Simulation summary

Task: estimate the PBEsol on HSE06 geometries result for the O self-interstitial in monoclinic HfO2 (charge +1, spin 1/2, about C1 symmetry, nucleus: Hf with 8 O at 2.04 to 2.77 Å, 2.77 Å from the atom with the most spin) (remark: the isotropic part lacks core polarization).
Answer: A_iso(¹⁷⁷Hf) 6.34 MHz and ¹⁷⁷Hf anisotropic hyperfine parameter b (A∥ = a + 2b) 2.35 MHz